At the r²SCAN level, PbGe4O9 (space group C2, no. 5) (remark: doubtful) shows an electron effective mass m* of 1.37 m_e. At the MACE-MPA-0 (machine-learned potential) level, BaIrPtO6 (space group P312) (remark: without LO-TO splitting) shows a maximum zone-center phonon frequency (no LO-TO splitting) of 599 1/cm.